## VN [P-6m2], neutral V vacancy, removed V referred to the pure element
RPBE on rescaled r2SCAN geometries results
remark: not checked against measurements
E_f: 4.0 eV